MS-PBEl run on B₆Ta₂W [R-3m], uniaxial [11-20] strain of +1% finished: DOS within ~0.2 eV of E_F = 0.359 states/eV per atom, E_strained − E_unstrained = 1.328 meV per atom, uniaxial stress (+ tensile, − compressive) = 4.842 GPa
r²SCAN run on antiperovskite Sc3InN [Pm-3m], at 4.5 GPa finished: DOS within ~0.2 eV of E_F = 0.457 states/eV per atom
rVV10 run on ZrSe₂ (zirconium diselenide) [R3m], keeping the MoSe₂ lattice finished: DOS within ~0.2 eV of E_F = 0.498 states/eV per atom, mean Fermi speed = 2.772 10⁵ m/s
GGA-PBEsol run on Ge₂La₃Ni₂ [Immm] finished: DOS within ~0.2 eV of E_F = 0.918 states/eV per atom, G_H = 20.44 GPa, modulus of elasticity (Hill average) = 56.03 GPa, VRH Poisson's ratio = 0.371, longitudinal wave velocity of the polycrystalline aggregate = 3.750 km/s, polycrystalline shear wave velocity = 1.699 km/s
HSE run on trigonal BaSi2 [P-3m1], +1.5% biaxial strain in the (11-20) plane, other dimensions held finished: DOS within ~0.2 eV of E_F = 0.192 states/eV per atom, mean Fermi speed = 6.653 10⁵ m/s
GGA-PBEsol run on Co2Ga3 [P-3m1], +2% uniaxial strain along [0001], other dimensions held finished: DOS within ~0.2 eV of E_F = 0.853 states/eV per atom, E_strained − E_unstrained = 5.097 meV per atom, uniaxial stress (+ tensile, − compressive) = 6.010 GPa
GGA-PBEsol run on BiAuF6 [Fm-3m] finished: DOS within ~0.2 eV of E_F = 0.444 states/eV per atom
GGA-PBEsol run on OPb₂Zr₆ [P-3m1] finished: DOS within ~0.2 eV of E_F = 0.838 states/eV per atom
r²SCAN run on Ta7W [Cmmm] finished: DOS within ~0.2 eV of E_F = 1.151 states/eV per atom
HSE run on ZrCoNi [Cmcm] finished: DOS within ~0.2 eV of E_F = 0.503 states/eV per atom, G_H = 57.47 GPa, modulus of elasticity (Hill average) = 156.0 GPa, VRH Poisson's ratio = 0.357, longitudinal wave velocity of the polycrystalline aggregate = 5.565 km/s, polycrystalline shear wave velocity = 2.622 km/s
r2SCAN+rVV10 run on AuCuPd₂Sn₄ [P-3m1] finished: DOS within ~0.2 eV of E_F = 0.324 states/eV per atom
GAM run on AgBiCa [P-6m2], keeping the CaAgSb lattice (remark: doubtful: it relaxed to a cell whose proportions differ from the given one's by over 8%) finished: DOS within ~0.2 eV of E_F = 0.315 states/eV per atom
GGA-PBEsol run on LaPtSiSn₂ [I4mm], keeping the LaPtGe₂Si lattice finished: DOS within ~0.2 eV of E_F = 0.280 states/eV per atom
r2SCAN+D3(BJ) run on CdI₄Nb [C2/m] (remark: doubtful: a missing or small moment may come from starting with too little spin, or none) finished: DOS within ~0.2 eV of E_F = 0.759 states/eV per atom
AM05 run on TaAl2 [P6422] finished: DOS within ~0.2 eV of E_F = 0.686 states/eV per atom
r²SCAN run on InSb [P63/mmc] finished: DOS within ~0.2 eV of E_F = 0.471 states/eV per atom, mean Fermi speed = 8.084 10⁵ m/s
GGA-PBEsol run on CaCoPt2Ga4 [R-3m] finished: DOS within ~0.2 eV of E_F = 0.494 states/eV per atom, spin polarization near the Fermi level = -17.21 %, maximum local spin moment = 0.611 Bohr magnetons
SG4 run on beta-tin [I4₁/amd], uniaxial [001] strain of -1.2% finished: DOS within ~0.2 eV of E_F = 0.456 states/eV per atom, mean Fermi speed = 13.25 10⁵ m/s, E_strained − E_unstrained = 0.815 meV per atom, uniaxial stress (+ tensile, − compressive) = -0.711 GPa
rVV10 run on gray arsenic, uniaxial [11-20] strain of +4.5% finished: DOS within ~0.2 eV of E_F = 0.112 states/eV per atom, E_strained − E_unstrained = 10.94 meV per atom, uniaxial stress (+ tensile, − compressive) = 3.415 GPa
r²SCAN run on OsTa₃ [Pm-3n] finished: DOS within ~0.2 eV of E_F = 0.561 states/eV per atom, G_H = 117.2 GPa, modulus of elasticity (Hill average) = 306.4 GPa, second-order elastic constant C11 = 502.6 GPa, second-order elastic constant C12 = 144.6 GPa, second-order elastic constant C44 = 87.76 GPa
vdW-DF run on Ag₂Al₃Cu [P3m1] finished: DOS within ~0.2 eV of E_F = 0.299 states/eV per atom
r²SCAN run on Zr3NO [R-3], +1.12% shear strain between [1-100] and [0001] finished: DOS within ~0.2 eV of E_F = 0.459 states/eV per atom, E_strained − E_unstrained = 0.621 meV per atom, τ = 1.224 GPa
BEEF-vdW run on Hf₅Pt₃ [P4/mmm] finished: DOS within ~0.2 eV of E_F = 0.669 states/eV per atom
v2-sregTM run on AlGaMn₂ [P4/mmm] finished: DOS within ~0.2 eV of E_F = 0.777 states/eV per atom, mean Fermi speed = 2.759 10⁵ m/s, spin polarization near the Fermi level = -74.20 %, maximum local spin moment = 1.881 Bohr magnetons